Crystal; Space group; Functional; Result
Si3N4; R-3, No. 148; DFT-r2SCAN; net moment 0.00 μB per atom
TeS2; C2, No. 5; r2SCAN+D4; bulk modulus 17 GPa